- wurtzite GaN (P6₃mc, #186), pair made of As at the N position and Ca at the Ga position, charge 0, spin 1/2, about C3v symmetry, nucleus: N with 4 Ga at 1.94 to 1.97 Å, 3.18 Å from the atom with the most spin, mean of 3 alike: HSE smallest-magnitude principal value of the ¹⁴N hyperfine tensor 5.07 MHz, ¹⁴N A-tensor eigenvalue of intermediate magnitude 5.14 MHz, A(¹⁴N) principal value (largest in magnitude) 14.4 MHz, part of the ¹⁴N hyperfine constant a_iso due to core-electron spin polarization -3.03 MHz
- gas-phase ion-pair formation e⁻ + CoCl2(NCMe) → CoCl2⁻ + MeCN⁺ + e⁻, NCMe: acetonitrile: CCSD(T)//ωB97X-D3(BJ) (remark: not checked against measurements) thermochemical threshold Eth(0 K) 10.59 eV
- Y_W–H_ad complex in free-standing monolayer 2H-WS₂: r2SCAN+rVV10 (remark: the same atoms are lower as another defect; such values missed their lab check) trap level Et − Ev (0/1+) -0.11 eV, trap depth Ec − Et (0/1+) 2.08 eV, absolute (+1/0) transition level (vacuum level = 0) -6.06 eV, trap level Et − Ev (1-/0) 0.86 eV, trap depth Ec − Et (1-/0) 1.11 eV, absolute (0/-1) transition level (vacuum level = 0) -5.09 eV
- cubic GaP, interstitial As atom, [defect] = 1×10²⁰ cm⁻³, q = -1, ignoring scattering from mobile carriers: r2SCAN + T-matrix and Boltzmann transport (remark: this method missed its lab check on dopants that give free carriers; the defect's scattering is probably a little low) average phonon-defect scattering rate at 0.5 THz 0.16 ns⁻¹, average phonon-defect scattering rate at 1 THz 5.0 ns⁻¹, average phonon-defect scattering rate at 1.5 THz 140 ns⁻¹, average phonon-defect scattering rate at 2 THz 180 ns⁻¹, average phonon-defect scattering rate at 3 THz 100 ns⁻¹
- gaseous AlH(OH), name: hydrido(hydroxo)aluminium: binary-encounter-Bethe (BEB) theory on G0W0 levels//ωB97X-D3(BJ) (remark: this method missed its lab check) maximum total electron-impact ionization cross section 5.73 Å²
- gaseous MoCl5(SMe), name: pentachloro(methanethiolato)molybdenum: G0W0@ωB97X-D3(BJ)//ωB97X-D3(BJ) (remark: not checked against measurements; spin-contaminated) vertical ionization energy from occupied level 13 (counted from the HOMO, degenerate levels as one) 14.0 eV, vertical ionization energy from occupied level 14 (counted from the HOMO, degenerate levels as one) 14.2 eV, vertical ionization energy from occupied level 15 (counted from the HOMO, degenerate levels as one) 14.7 eV, vertical ionization energy from occupied level 16 (counted from the HOMO, degenerate levels as one) 14.8 eV, vertical ionization energy from occupied level 17 (counted from the HOMO, degenerate levels as one) 15.8 eV, vertical ionization energy from occupied level 18 (counted from the HOMO, degenerate levels as one) 16.2 eV
- F interstitial in amorphous In-Ga-O (In:Ga = 1:5), site where it relaxes to a fluoride ion in the -1 charge state, F coordinated to Ga (1.83 Å) and In (2.15 Å), Fermi level at the CBM, relative to ½F₂: HSE (remark: a learned potential made the glass; not checked against measurements; one site in one model) E_form, charge state -1 -3.24 eV
- one Se atom on free-standing graphene with a trivacancy: r2SCAN+rVV10 (remark: barely checked against measurements) binding energy Eb at the lowest-energy site (with respect to the isolated atom, positive for binding) 5.18 eV
- free-standing (001) slab of polar orthorhombic (Pca21) ZrO₂ with 6 cation layers, polar c axis, 1×2 cell, 2 OH⁻ on the P+ face and 2 H⁺ on the P− face, 2 Ga_Zr + 1 V_O per 53 Å² cell, Ga in the outermost cation layer of the P− face: LDA on r2SCAN+rVV10 geometries (remark: not checked against measurements; sensitive to the arrangement of H) vacuum-level offset of the doped film minus that of the undoped film (positively polarized surface relative to negatively polarized surface) 0.14 eV
- amorphous InGaZnO4 (cooled at 3 K/ps), Ga atom (bonded to 4 O; 3.95 Å from the defect) at an O vacancy with one H 2.4 Å away (charge -1; as H on metal; the missing O was bonded to 2 Ga and 1 Zn; the metals nearest to the vacant site are Zn at 1.4 Å, Ga at 1.4 Å, Ga at 2.0 Å, Zn at 3.4 Å and Zn at 3.7 Å): LAK on r2SCAN geometries (remark: such values missed their lab check; a learned potential made the glass; it may ionize in a larger cell; metals trap two of the electrons, and in HSE06 such forms are almost never as stable as charge +1) ⁷¹Ga quadrupolar coupling constant C_Q -8.9 MHz
- Mn/Mo(110) (single adatom, 1.5% biaxial compression): r2SCAN+rVV10 (remark: not checked against measurements) lowest-barrier direction's hop activation energy 0.266 eV
- hexagonal La₂O₃ (P3̄m1, #164), pair made of Ge at the La position and an O monovacancy, q = +3, O sites with O–La = 2.73 Å (×6) and O–La = 2.37–2.45 Å (×4), respectively: r²SCAN Bader charge on a single O atom at 1.5 Å from the defect centre -1.39 e, Bader charge on a single La atom at 2.0 Å from the defect centre 2.11 e, Bader charge on a single O atom at 2.3 Å from the defect centre -1.35 e, Bader charge on a single La atom at 2.4 Å from the defect centre 2.11 e, Bader charge on a single La atom at 2.9 Å from the defect centre 2.07 e, Bader charge on a single O atom at 3.1 Å from the defect centre -1.35 e
- a single Ru adatom on monolayer MoTe2, unreacted with the surface: HSE06+D3(BJ)//r2SCAN+rVV10 (remark: the same calculation in r2SCAN+rVV10 missed its lab check; an atom lies within the surface; the program warned about an electronic state) adatom adsorption energy vs. free atom, sign chosen so that positive means bound 4.04 eV
- NbC (Fm-3m), Pt migration by the interstitial mechanism: PBEsol on r2SCAN geometries (remark: not checked against measurements; the ideal crystal is unstable in this method) 3D migration barrier 3.39 eV, highest saddle-point energy along the Pt diffusion path relative to bulk Pt 10.57 eV, ΔE (true interstitial − most stable form, on a host atom's site) 1.43 eV, activation energy for migration as a true interstitial, with no stop on a host atom's site 1.96 eV
- Si₃Ge:Sb (P-4m2, [Sb] = 1.9×10²⁰ cm⁻³, 1.56% of Ge sites), long-range-ordered alloy, regularly spaced neutral dopants, constrained to the pristine r2SCAN cell, no SO coupling: LAK on r2SCAN geometries (remark: the same calculation in HSE06 missed its lab check) calculated doping-induced band gap change between the host-like band edges -0.031 eV
- bare NiAl(110), ordered monolayer of the phosphonic acid C12H24F3O3P (R-PO(OH)2 → RPO3H* + ½ H2, R = 12,12,12-trifluorododecyl), 2.89 molecules per nm², 1 per cell: BEEF-vdW on rev-vdW-DF2 geometries (remark: not checked against measurements) per-molecule reaction energy ΔEr (from the uncoated surface and gaseous reactant, ΔEr < 0 favorable) -2.91 eV, bare-substrate work function 4.91 eV
- reaction [CH3][N]1[SiH]2[N]([CH3])[C]12[CH3]* → cyclo[C(CH3)N(CH3)SiHN(CH3)]* on Co(0001): rev-vdW-DF2 (remark: this method missed its lab check; it probably has a faster way to split; an earlier saddle may be higher; further bonds break past the saddle) barrier height from the adsorbed reactant to the transition state 0.56 eV, transition-state energy referenced to the vapor-phase reactant -2.86 eV
- one P atom on free-standing monolayer h-BN, six-atom hole of one ring: r2SCAN+rVV10 (remark: r2SCAN+rVV10 missed the one such barrier measured; the atom falls into the opening, which then holds it; leaving the opening costs more) activation barrier for migration from the landing site through the 2D layer 0.00 eV
- O diffusion along the coincidence interface of Cu(111) with C-terminated 3C-SiC(-1-1-1), surface cell ratio 13:9, misorientation 13.9°, ε1 = -1.4% and ε2 = -1.4% in SiC: GGA-PBEsol (remark: the same calculation in r2SCAN missed its lab check; an idealized interface) Q along [1̄01] (formation + migration) 1.63 eV, Q along [12̄1] (formation + migration) 1.63 eV, minimum activation energy over directions, referenced to bulk diffusion 1.06 eV, effective boundary activation energy with segregation, Qgb + E_seg, minus the bulk activation energy (lowest-Q direction) -0.07 eV
- decomposition of SiH₃CH₃* to CH₃* + SiH₃* on t-WSi₂(112) with Si termination and a precoverage of 14.5 Si/nm², lateral cell area: 1.24 nm²: optB88-vdW//rev-vdW-DF2 (remark: the same calculation in rev-vdW-DF2 missed its lab check on clean surfaces' barriers; the surface itself rearranges; the layer rearranges into a lower form than its reference; an adsorbed state may be short-lived; the search may have missed a lower arrangement of the layer) barrier height from the adsorbed reactant to the transition state 1.95 eV
- amorphous Ga-Zn oxide (Ga:Zn = 5:1), Ga atom (bonded to 5 O; 3.48 Å from the defect) at an O vacancy with one H 2.1 Å away (charge -1; as H on metal; the missing O was bonded to 3 Ga; the metals nearest to the vacant site are Ga at 1.5 Å, Ga at 1.7 Å, Ga at 2.5 Å, Ga at 3.5 Å and Zn at 3.5 Å): HSE06 on r2SCAN geometries (remark: such values missed their lab check; a learned potential made the glass; metals trap two of the electrons) ⁷¹Ga quadrupolar coupling constant C_Q 15.8 MHz
- the reaction HCHO* → CH2* + O* on N-terminated ε-TaN(10-11): RPBE//rev-vdW-DF2 barrier height from the adsorbed reactant to the transition state 0.87 eV, transition-state energy referenced to the vapor-phase reactant -1.53 eV
- single Ag adatom on clean RuAl(110): rev-vdW-DF2 d_min(adatom–Ru) at the lowest-energy adsorption site 2.70 Å, height above the topmost atom of the clean surface at the most stable adsorption site 2.21 Å, Bader partial charge at the energetically preferred site -0.11 e, adatom spin moment magnitude (Hirshfeld) at the preferred adsorption site 0.00 Bohr magnetons
- tetragonal PbTiO₃, Ir at the Pb position, μi = μi(pure element) for every species: rev-vdW-DF2 with HSE06 band edges (remark: not checked against measurements) formation energy with the Fermi level at midgap 3.44 eV, lowest-formation-energy charge state at midgap -1 e